We ran PBEsol ΔSCF on r2SCAN+rVV10 geometries on a surface O atom (bonded to 2 Ga, and to Zr of the adsorbate; 0.1 Å below the adsorbate-free surface's top heavy atom; one of 2 alike) beside reacted ZrCl4 (split into Cl3Zr (on Ga and O) and Cl (on Ga)) on bare β-Ga2O3(010) (coverage 0.73 per nm²) (remark: its lab check passed, but had no case like this; the surface is metastable, as it has a lower form; other products may be lower) and found that its O 1s binding energy (referenced to the vacuum level of the adsorbate-free surface, calibrated to one measured line) is 536.11 eV and its O 1s binding energy shift relative to the substrate peak is -0.31 eV.